[PET-OMat-S (machine-learned potential)] IrAg2CuAl4 in #156: elastic stiffness c44 = 25.11 GPa, Poisson's ratio νH in the Hill approximation = 0.383, polycrystalline longitudinal sound velocity = 4.533 km/s, shear sound speed (polycrystalline) = 1.977 km/s, Debye temperature from elastic wave velocities = 263.6 K